Task: estimate the DFT-PBEsol result for neutral antisite Mn on the Zr sublattice in hexagonal Sc3Zr3MnSb2 (P-62m, #189) (calculated in a cell of 27 atoms) (remark: doubtful: it relaxed to a cell whose proportions differ from the given one's by over 8%).
Answer: density of states within about 0.4 eV of the Fermi level 1.065 states/eV per atom, spin polarisation near the Fermi level -2.57 %, net spin moment of the cell 3.322 μB and largest spin moment on one atom 3.057 μB

Q: What does optB88-vdW give for Nb6CP2 (C2/m)?
A: The density of states within about 0.4 eV of the Fermi level is 0.473 states/eV per atom.

Task: estimate the MS0 result for Zr substituting for Y in Y2Co3Ge (R-3m) (1 in 8).
Answer: density of states within about 0.4 eV of the Fermi level 0.869 states/eV per atom

Q: What does DFT-HSE06 give for hexagonal PdAu6Sn (P-6m2, #187)?
A: The density of states within about 0.4 eV of the Fermi level is 0.256 states/eV per atom.

Q: What does SOGGA give for neutral antisite Zn on the Sb sublattice (5-fold site) in tetragonal Ti2ZnSb3 (P-4m2, #115) (calculated in a cell of 24 atoms)?
A: The density of states within about 0.4 eV of the Fermi level is 0.706 states/eV per atom.

Q: What does optB88-vdW give for neutral antisite Ag on the In sublattice (4-fold site) in tetragonal Sr2Ag4In3Al (P-4m2, #115) (calculated in a cell of 30 atoms)?
A: The density of states within about 0.4 eV of the Fermi level is 0.496 states/eV per atom.

Q: What does HISS give for Sc substituting for Hf in Hf2MnPd9 (P4/mmm) (1 in 4)?
A: The density of states within about 0.4 eV of the Fermi level is 0.268 states/eV per atom, the spin polarisation near the Fermi level is -6.63 %, the net spin moment of the cell is 9.505 μB and the largest spin moment on one atom is 4.608 μB.

Q: What does DFT-HSE06 give for a neutral Au vacancy in AuCu2In (I-4m2) (36-atom cell)?
A: The density of states within about 0.4 eV of the Fermi level is 0.251 states/eV per atom.